Q: What does LAK on r2SCAN geometries give for an O atom (bonded to 1 In, 1 Ga and 2 Zn; to 1 Ga and 2 Zn without the defect; 3.64 Å from the defect) at an O vacancy holding one H (charge -1; as H on metal; the missing O was bonded to 1 In, 2 Ga and 1 Zn; nearest metals Ga at 1.8 Å, Ga at 2.1 Å, In at 2.3 Å, Zn at 2.4 Å and In at 3.7 Å) in amorphous InGaZnO$_{4}$ (remark: such values missed their lab check; a learned potential made the glass; metals trap two of the electrons, and in HSE06 such forms are almost never as stable as charge +1)?
A: The quadrupole coupling C_Q of ¹⁷O is -4.00 MHz.